Calculated properties

DFT-r2SCAN predicts that a neutral tantalum-on-arsenic antisite defect in TaSiAs (No. 129) (cell size N_atoms = 24) has an electronic DOS in a window of about ±0.4 eV centered on the Fermi energy of 0.269 states/eV per atom.
SCAN predicts that the hcp Cu(10-11) surface (7.9 Å thick film) has an electronic DOS in a window of about ±0.2 eV centered on the Fermi energy of 0.329 states/eV per atom.
HSE06@PBE predicts that Cd3Se2S (Cmc21) has a calculated band-gap energy of 1.6 eV.
DFT-PBE gives the ordered HgS0.5Se0.5(11-20) surface (No. 156) (8.7 Å thick film) an E_vac − E_CBM of 4.7 eV.
DFT (LDA) gives the L10 PtPd(101) surface (11.2 Å thick film) an electronic DOS in a window of about ±0.2 eV centered on the Fermi energy of 1.954 states/eV per atom.
SevenNet-l3i5 (machine-learned potential) predicts that ordered Mg0.5Zn0.5O (No. 160) has a volume per atom of 12 Å3/atom.
DFT-PBEsol predicts that the AlIn2P2As(010) surface (No. 8) (8.2 Å thick film) has a valence band maximum below the vacuum level of 5.3 eV.
DFT-r2SCAN gives a two-dimensional crystal of ordered HfS0.75Se1.25 a valence band maximum below the vacuum level of 6.0 eV.
HSE06@PBE gives 1T-HfS2 (No. 164) a calculated minimum direct band gap of 2.824 eV.
BLYP gives delta′-Ti2N an electronic DOS in a window of about ±0.2 eV centered on the Fermi energy of 0.476 states/eV per atom.
PET-MAD-S 1.6 (machine-learned potential) predicts that wurtzite MgS has a G_VRH of 19.71 GPa, a polycrystalline Young's modulus (Hill) of 53.09 GPa, an elastic stiffness constant C11 of 87.36 GPa, an elastic stiffness constant C12 of 47.64 GPa, an elastic stiffness constant C13 of 41.30 GPa and an elastic stiffness constant C33 of 84.98 GPa.
EAM (force field) predicts that FeCoNi2 (Pmmm) has a K0 of 162 GPa.